Computed values

compound	system	method	remark	result
bare TiN(100)	reaction [C4H9S]* + TiI4 → I* + [C4H9S]TiI3* at a full inhibitor layer of butanethiol (bound by BuSH → C4H9S* + ½ H2; 5.6 per nm²), less one molecule per cell,, 1.78 nm² cell	r2SCAN+rVV10	not checked against measurements; the reference layer relaxed to a lower form; the top is only an upper limit; the top may be a constrained point on the way into the layer; the top of the way in, as none of the reaction's own was located	ETS relative to the separated reactants 1.57 eV
bare ruthenium(0001)	reaction Co(iPr-amd)2 → Co(iPr-amd)* + iPr-amd* (Co(iPr-amd)2 = bis(N,N'-diisopropylacetamidinato)cobalt), 1.57 nm² cell	optB88-vdW//r2SCAN+rVV10	r2SCAN+rVV10 missed its lab check on barriers; a higher saddle may lie on the way; crowded by its periodic images	ETS relative to the separated reactants -3.61 eV
ZnO(0001) (wurtzite, hydroxylated, bridging OH 5.6/nm²)	reaction O-H* + HfCl4 → O-HfCl3* + HCl at a full inhibitor layer of (dimethylamino)trimethylsilane (bound by SiMe3(NMe2) + H* → SiC3H9* + C2H7N; 2.8 per nm²), less one molecule per cell,, 1.44 nm² cell	optB88-vdW//r2SCAN+rVV10	not checked against measurements; from a constrained structure, not a true saddle; the polar slab has an unscreened field; the products lie above the transition state	ETS relative to the separated reactants -2.65 eV; shift of the transition-state energy by the inhibitor, inhibited less uninhibited surface, each at its best site -0.04 eV
a-HfO2 with a surface OH coverage of 6.7 per nm²	reaction O-H* + Hf(OiPr)4 → O-Hf(OiPr)3* + iPrOH (Hf(OiPr)4 = tetraisopropoxohafnium) at a full inhibitor layer of aniline (bound by aniline + OH* → C6H6N* + H2O; 4.2 per nm²), 1.19 nm² cell	ωB97M-V//r2SCAN+rVV10	not checked against measurements; a surface atom is drawn up, over an unknown barrier; an unconfirmed saddle; one patch of a glass that a learned potential made	ETS relative to the separated reactants 0.65 eV; shift of the transition-state energy by the inhibitor, inhibited less uninhibited surface, each at its best site 3.39 eV
bare W(110)	reaction Hf(MeCp)2Me2 → C14H19Hf* + H* (by C-H scission; Hf(MeCp)2Me2 = dimethylbis(methylcyclopentadienyl)hafnium) at a full inhibitor layer of acetic acid (bound by AcOH → C2H3O2* + ½ H2; 7.4 per nm²), less one molecule per cell,, 1.48 nm² cell	r2SCAN+rVV10	not checked against measurements	ETS relative to the separated reactants 2.21 eV; shift of the transition-state energy by the inhibitor, inhibited less uninhibited surface, each at its best site 4.80 eV
SiOCH model surface of methylated a-SiO2 (2.8 Si-CH3/nm², 1.4 OH/nm²)	reaction O-[C3H9Si]* + Cu(dmap)2 → O-Cu(dmap)* + [C3H9Si]dmap (Cu(dmap)2 = bis(1-dimethylamino-2-propoxo)copper) at a full inhibitor layer of (dimethylamino)trimethylsilane (bound by SiMe3(NMe2) + H* → SiC3H9* + C2H7N; 0.7 per nm²), 1.45 nm² cell	optB88-vdW//r2SCAN+rVV10	not checked against measurements; one patch of a glass that a learned potential made; the slab may have a lower form	ETS relative to the separated reactants 0.35 eV; ETS − EIS, with the adsorbed state as initial state (IS) 1.56 eV; reaction energy from the separated reactants to the adsorbed products -0.43 eV; reaction energy including product desorption, relative to the separated reactants 0.42 eV
bare Cu(111)	reaction RuO4 → RuO3* + O* at a full inhibitor layer of butyltrihydroxysilane (bound by Si(nBu)(OH)3 → SiC4H11O3* + ½ H2; 5.4 per nm²), less one molecule per cell,, 1.48 nm² cell	rev-vdW-DF2//r2SCAN+rVV10	not checked against measurements; the inhibitors move aside, over an unknown barrier; the reference layer relaxed to a lower form; the top may be a constrained point on the way into the layer	ETS relative to the separated reactants 0.10 eV; shift of the transition-state energy by the inhibitor, inhibited less uninhibited surface, each at its best site 1.90 eV
amorphous Si3N4 with 4.3 NH2 and 4.3 NH per 100 Å² of surface	reaction [C4H10O3Si]H* + MoCl5 → [C4H10O3Si]MoCl4* + HCl at a full inhibitor layer of butyltrihydroxysilane (bound by Si(nBu)(OH)3 + NH2* → SiC4H11O3* + NH3; 3.4 per nm²), 1.16 nm² cell	optB88-vdW//r2SCAN+rVV10	not checked against measurements; from a constrained structure, not a true saddle; its edge-sharing tetrahedra may be unusually reactive; one patch of a glass that a learned potential made; the slab has a lower form	ETS relative to the separated reactants 0.15 eV
O-precovered Mo(110) (θ = 0.5 ML, threefold hollows, 2×1 structure)	reaction Ru(tmm)(CO)3 → RuC6H6O2* + CO* (Ru(tmm)(CO)3 = tricarbonyl(trimethylenemethane)ruthenium), 1.12 nm² cell	RPBE//r2SCAN+rVV10	r2SCAN+rVV10 missed its lab check on barriers	ETS relative to the separated reactants 1.65 eV